Calculated properties

At the r2SCAN+rVV10 level, the reaction Cl* + MoO2Cl2 → MoO2Cl3* (bound by one of its O in the place of that Cl) on monoclinic HfO2(-111) chlorinated to 2.3 Cl/nm² at terminal sites and 6.9 Cl/nm² at bridging sites (simulation cell cross-section 1.31 nm²) (remark: includes the strain of a crowded layer) shows a dTS(Mo–Cl) of the bond formed in the reaction of 2.75 Å, a dTS(O–Hf) of the bond formed in the reaction of 2.85 Å, a dTS(Cl–Hf) of the bond cleaved in the reaction of 2.62 Å, a lower bound on the magnitude of the imaginary vibrational frequency at the transition state of 64 cm⁻¹ and a ZPE contribution to the energy of the transition state measured from the separated reactants of 0.02 eV.

According to r2SCAN+rVV10, the reaction MoCl5 → MoCl4* + Cl* on bare β-Mo2N(001) (simulation cell cross-section 1.44 nm²) (remark: r2SCAN+rVV10's magnetism here may be an artefact; the slab has a lower form) has a dTS(Mo–Cl) of the bond cleaved in the reaction of 3.00 Å, a lower bound on the magnitude of the imaginary vibrational frequency at the transition state of 94 cm⁻¹ and a ZPE contribution to the energy of the transition state measured from the separated reactants of 0.02 eV.